Simulation summary

| Formula | Space group | Case | Functional | Remark | Work function [eV] |
|---|---|---|---|---|---|
| (100) PdAu4Ag3 surface | I4/mmm, no. 139 | 6.1 Å thick layer | PBEsol | - | 4.96 |
| (100) AgBiSTe surface | P4/nmm, no. 129 | 7.0 Å thick layer | HSE06 | - | 5.14 |
| (11-20) PdAu2 surface | R-3m, no. 166 | 8.5 Å thick layer | PBEsol | - | 5.08 |
| Rh3Si | I4/mcm | (101) surface, 6.5 Å film | HSEsol | - | 5.02 |
| Ti4SiC2S | P-6m2 | (11-20) surface, 7.7 Å film | HSEsol | - | 3.45 |
| (001) Mg2Ni4C surface | I4_1/amd, no. 141 | 16.8 Å thick layer | PBEsol | - | 4.05 |
| (10-10) La3RhAl3Ge2 surface | P-62m, no. 189 | 12.5 Å thick layer | PBEsol | - | 2.71 |
| (11-20) Sc2AsTe surface | R-3m, no. 166 | 13.8 Å thick layer | MS-B86bl | - | 3.30 |
| SrCu3Ge2 | C2/m | (100) surface, 7.1 Å film | BEEF-vdW | - | 3.86 |
| Ir2CoZn | - | (110) film, about 8 Å thick, with Ni for the outermost Co | LDA | doubtful | 5.14 |
| (100) Y2Cu2O5 surface | C2/m, no. 12 | 11.5 Å thick layer | LDA | - | 5.40 |
| (001) FeCo4Ni8 surface | C2/m, no. 12 | 10.1 Å thick layer | r2SCAN | - | 4.29 |
| (001) ThCrS3 surface | Pnma, no. 62 | 11.7 Å thick layer | r2SCAN | not the ground state; doubtful | 4.08 |
| Ti2Cr2C3 | C2/m | (001) surface, 4.8 Å film | r2SCAN | doubtful: the cells may be in different spin or electronic states, so their differences needn't come from the stated change | 4.25 |
| Mg3IrCu2 | P-3m1 | (10-10) surface, 7.6 Å film | PBEsol | - | 3.45 |
| Cu7Al3 | C2/m | (100) surface, 19.2 Å film | HSE06 | - | 4.23 |
| RhNbSe2Te2 | Pm | sheet, 2 layers | HSE06+D3(BJ) | doubtful | 5.12 |
| (100) TaCo3 surface | I4/mmm, no. 139 | 3.6 Å thick layer | HSE12s | doubtful | 4.02 |
| Zr3Fe | Cmcm | (100) surface, 4.9 Å film | HSE06 | - | 3.26 |
| Co2GaGe2 | P-3m1 | (0001) surface, 18.9 Å film | HSE06 | doubtful | 4.85 |
| (001) Sc3Au2Ga4 surface | C2/m, no. 12 | 14.6 Å thick layer | HSE06 | - | 4.15 |
| V3S4 | C2/m | (110) surface, 6.1 Å film | r2SCAN | not the ground state; doubtful | 5.08 |
| PtNb2S6 | - | neutral sulfur vacancy (site 1 of 3) in a sheet, 27-atom supercell | MS-B86bl | doubtful | 5.27 |
| (001) Sn3Sb2As surface | I4/mmm, no. 139 | 17.9 Å thick layer | r2SCAN | doubtful | 4.34 |
| (100) La4CoBi2 surface | I4/mmm, no. 139 | 5.0 Å thick layer | HISS | - | 2.85 |
| (100) LaPtBN surface | P4/nmm, no. 129 | 5.7 Å thick layer | r²SCAN+SOC | - | 2.96 |
| (0001) RuRh surface | P-3m1, no. 164 | 17.1 Å thick layer | r2SCAN | - | 5.06 |
| (010) ScBiS2 surface | C2/c, no. 15 | 9.1 Å thick layer | AM05 | doubtful | 4.12 |
| Fe4RhPd4 | I4/mmm | (100) surface, 7.9 Å film | PBEsol | - | 4.67 |
| (100) La3Ir surface | Pnma, no. 62 | 11.0 Å thick layer | HSE06 | - | 2.86 |
| (100) ScNbSi surface | P4/nmm, no. 129 | 9.6 Å thick layer | HSE06 | - | 3.82 |
| TaCo2Ni | - | (100) film, about 9 Å thick, with Cu for the outermost Co | r2SCAN | doubtful | 4.59 |